Calculated properties

formula; space group; system; functional; remark; result
tetragonal P42/nmc ZrO2 with Y and W substituting 6.25% and 3.12% of the cations, respectively; -; stress-free, Zr29Y2WO64 SQS supercell, one configuration; hybrid DFT (HSE06); not checked against measurements; theoretical energy band gap (counting any defect levels) 4.6 eV
NH2/NH-terminated β-Si3N4(0001) (6.0 NH2 nm⁻², 6.0 NH nm⁻²); -; "band of the bend of NH bonded to two Si (the highest in wavenumber of 3 such; one mode per cell) at the reacting site after the step N-H* + Si(nPr)Cl3 → N-Si(nPr)Cl2* + HCl, 1.5 nm² supercell"; DFT (PBEsol); "such values missed their lab check in r2SCAN+rVV10; the product may have lower forms"; band position (harmonic approximation) 1257 1/cm
Hf(NMe2)4 adsorbed on TiN(111), with a full layer of F in the places of the next N; -; coverage 1.08 × 10¹⁴ cm⁻², molecular state; r2SCAN+rVV10; "not checked against measurements; an idealized termination"; electronic adsorption energy ΔE_ads, exothermic negative -0.73 eV
Zn7MgSe8; F-43m; Bi_Se center, ordered alloy, 16e site, CN = 4 (Zn), mean bond 2.47 Å; hybrid DFT (HSE06); -; "minimum Bi–Zn interatomic distance in charge state +2 2.95 Å; distance of the Bi atom from the lattice site, charge +2 0.02 Å; minimum Bi–Zn interatomic distance in charge state +1 2.64 Å; distance of the Bi atom from the lattice site, charge +1 0.07 Å; minimum Bi–Zn interatomic distance in charge state 0 2.61 Å; distance of the Bi atom from the lattice site, charge 0 0.08 Å"
amorphous phase of In-Ga-Zn-O with 2:1:1 cation stoichiometry; -; O atom (of those within 4 Å) whose 1s level changes most at an O vacancy (charge +2); r2SCAN with half a core hole; "such values missed their lab check; a learned potential made the glass; some sites aren't minima in HSE06; some sites include a lasting rearrangement of the glass"; "O K-edge onset shift relative to the same atom without the defect, averaged over 34 sites -0.15 eV; defect-induced shift of the O K-edge XAS onset for the same atom (lowest of 34 sites) -1.34 eV; edge-onset shift ΔE in the O K-edge absorption spectrum versus the same atom in the defect-free host, highest of 34 sites 0.58 eV; spread (1 s.d.) of the X-ray absorption onset shift at the oxygen K edge among 34 sites 0.45 eV; chemical shift of the O K-edge NEXAFS onset from the same atom's defect-free value, mean across the 4 sites with 2 In and 1 Ga in the first coordination shell -0.20 eV; ΔE_onset(O K-edge), defect minus pristine at the same atom, mean of 4 sites bonded to 2 In, 1 Ga and 1 Zn -0.08 eV"
cubic Y2O3; Ia-3; F on O's site next to Hf on Y's site, charge -1, spin 1/2, on the Y site with 6 O at a mean 2.28 Å, about C1 symmetry, nucleus: Hf with 5 O at 2.05 to 2.43 Å, part of the defect, 3.96 Å from the atom with the most spin; r2SCAN on HSE06 geometries; -; integrated spin magnetization in the atom's Voronoi volume 0.004 electrons
water attack facilitated by HF(aq) on the SiN_x model cluster Si(NHSiH3)2F-NHSiH3 with rupture of the Si–N bond; -; explicit solvation by 3 further H2O, 1 mol dm⁻³ etchant, associative mechanism as an alternative to the lowest route found; r2SCAN-D4/SMD//B3LYP-D4; "this method missed its lab check; ωB97M-V's Si-N barriers are far below those from measured etch rates"; maximum Gibbs energy rise from the reactants or any minimum to a later transition state at 25 °C 48.6 kJ/mol
ruthenium metal; P63/mmc; interstitial N paired with F sitting off-centre in the Ru vacancy, separated by 4.24 Å, 1 host atom adjacent to both, 5 Ru around F, 5 Ru around N, 96-site supercell; RPBE on rescaled r2SCAN geometries; "not checked against measurements; may include binding to the vacancy beside F; the interaction reaches far, so further shells and periodic images may matter"; E_bind (> 0 attractive, < 0 repulsive) 0.279 eV
monoclinic-phase ZrO2 (-111), bare prior to replacing O with 2 Br (6.8 per square nanometre); -; recoil ejection of ZrBr3 from the surface, simulated at 0 K in a 1.33 nm² cell, one trajectory: ZrBr3 (3 Zr-Br bonds to the surface, Zr 2.12 Å below the highest atom) kicked as a whole along the outward normal with 2.348 eV, the departing fragment being the kicked atoms plus any ligands held on them, less any that have broken away; r2SCAN molecular dynamics; may be off, as the trajectory didn't conserve energy well; "spin moment integrated in the departing fragment's atomic spheres at 44.04 fs 0.00 μ_B; spin moment integrated in the departing fragment's atomic spheres at 95.04 fs 0.00 μ_B; spin moment integrated in the departing fragment's atomic spheres at 149.04 fs 0.00 μ_B; spin moment integrated in the departing fragment's atomic spheres at 218.04 fs 0.00 μ_B; spin moment integrated in the departing fragment's atomic spheres at 305.03 fs 0.00 μ_B; spin moment integrated in the departing fragment's atomic spheres at 416.03 fs 0.00 μ_B"
atomic H on NbSi2(10-12), Si termination, precovered by 11.7 H per nm²; -; 1.53 nm² surface supercell; rev-vdW-DF2; this method missed its lab check on clean surfaces; "formation energy referenced to gas-phase H2 0.07 eV; coverage-induced change in adsorption energy from the clean surface (positive if weaker) 0.52 eV"
hydroxylated α-Al2O3(0001) with 15.3 bridging OH per nm²; -; "reaction O-H* + (O)2SiCl2* → (O)3SiCl* + HCl (later ligand exchange; following O-H* + SiCl4 → O-SiCl3* + HCl and then O-H* + O-SiCl3* → (O)2SiCl2* + HCl; the grafted Si is bonded to two O of the surface), 1.37 nm² surface cell"; HSE06-D3(BJ)//r2SCAN+rVV10; -; "theoretical electronic gap of the thin slab model with its surface states prior to the reaction step 6.18 eV; highest occupied level of the slab relative to the vacuum level before the reaction -7.33 eV; lowest unoccupied orbital energy of the unreacted slab on the vacuum scale -1.15 eV; theoretical band gap of the thin slab after the reaction step (surface states included, any gas-phase product removed) 6.12 eV; position of the slab's highest filled level on the vacuum scale following the reaction and release of any volatile product -7.00 eV; lowest unoccupied eigenvalue of the final-state slab (E_vac = 0, any gas-phase product removed) -0.88 eV"
hydroxylated monoclinic HfO2(-111), with 2.3 terminal OH and 2.3 bridging OH per nm²; -; "surface Hf atom (bonded to 6 O, and to N of the adsorbate; 1.8 Å below the adsorbate-free surface's top heavy atom; one of 2 alike) beside the adsorbed product of the step O-H* + Ga(NMe2)3 → O-Ga(NMe2)2* + HNMe2, coverage 0.76 per nm²"; r2SCAN on r2SCAN+rVV10 geometries; the product may have lower forms; "Bader effective charge of hafnium in the ground state 2.64 e; Bader charge of Hf with the core hole (hole charge included) 2.76 e"
C on O's site with added H near the interface of amorphous HfO2 on amorphous In3GaZn2O8; -; 0.5 Å into the amorphous In3GaZn2O8 from interface 1; hybrid DFT (HSE06); "one site in one model; one charge is only metastable; the glass itself may hold the carrier; this method missed its lab check"; thermodynamic transition level ε(+1/0) relative to the valence band maximum of amorphous In3GaZn2O8 2.39 eV
diamond cubic silicon; Fd-3m; Ge_Si–Cu_i, charge 0, spin 1/2, about C2v symmetry, nucleus: Si with 4 Si at 2.35 Å, 4.77 Å from the atom with the most spin, mean of 2 alike; hybrid DFT (HSE06); probably depends on the cell's size; "integrated spin magnetization in the atom's Voronoi volume 0.028 electrons; integrated s spin density inside the atomic PAW sphere 0.008 electrons; p-orbital spin population in the atom's PAW sphere 0.007 electrons"
intact Al–O bond near the interface of amorphous Al2O3 on a SnO(001) substrate; -; 0.4 Å into the amorphous Al2O3 from interface 1, total charge 0, reaction: Al-O + H2 → Al-H + H-O; HSE06+D3(BJ); "one path at one site in one model; an end point may not be fully relaxed; may include a change elsewhere in the stack; not checked against measurements"; "energy of the initial state with respect to the neutral site plus free H2 0.80 eV; transition-state energy relative to the isolated neutral site and gas-phase H2 1.15 eV"
solid Ga2(C5H12N3)2(NMe2)4 (C5H12N3 has SMILES CN(C)C(=[N-])N(C)C); -; disordered molecular solid treated as ordered, P-1 symmetry, primitive cell of 2 formula units, packing assumed from the corresponding aluminum compound; rev-vdW-DF2; -; crystal density 1.360 g/cm³